{"compound": "one In atom on free-standing monolayer 1T-ZrS2 with one S vacancy in the upper face", "method": "rev-vdW-DF2 on r²SCAN+rVV10 geometries", "remark": "the same calculation in r2SCAN+rVV10 missed its lab check; a site away from the opening is lower", "E_bind at the most favourable binding site, free-atom reference, positive when bound [eV]": 2.28, "energy relative to an adatom on the pristine sheet at its deepest site [eV]": 0.21}
{"compound": "one Ru atom on free-standing monolayer h-BN with a six-atom hole (one ring) whose 6 rim atoms each carry one H", "method": "RPBE on r²SCAN+rVV10 geometries", "remark": "the same calculation in r2SCAN+rVV10 missed its lab check; a lower site may be missing; the atom pulls one of the sheet's from its place; a lower state that displaces an atom of the sheet isn't counted", "E_bind at the most favourable binding site, free-atom reference, positive when bound [eV]": 1.31, "energy relative to an adatom on the pristine sheet at its deepest site [eV]": -0.96}
{"compound": "single Sr atom on freestanding monolayer h-BN with one B vacancy", "method": "rev-vdW-DF2 on r²SCAN+rVV10 geometries", "remark": "the same calculation in r2SCAN+rVV10 missed its lab check", "E_bind at the most favourable binding site, free-atom reference, positive when bound [eV]": 6.75, "transition-state energy relative to the isolated atom, for passage through the sheet [eV]": -2.26, "energy relative to an adatom on the pristine sheet at its deepest site [eV]": -6.52, "energy difference between the penetration transition state and an adatom on the pristine sheet, positive if the transition state is higher [eV]": -2.04}
{"compound": "copper", "space_group": "Fm-3m, #225", "system": "substitutional Mo-P pair (both on Cu sites), 108-site supercell, pair separation 2.43 Å, lattice-site separation 2.53 Å, 4 common host neighbors", "method": "RPBE on rescaled r²SCAN geometries", "remark": "the same calculation in r2SCAN missed its lab check on indium's pairs in Cu and Ag", "pair binding energy (positive when binding is favorable) [eV]": 0.466}